Task: estimate the SevenNet-0 (machine-learned potential) result for Rb3KC4O4 (Amm2) (remark: doubtful: the cell and its end members may not have kept one structure).
Answer: ΔE_mix vs. I4/mmm KCO and I4/mmm RbCO 3.727 meV per atom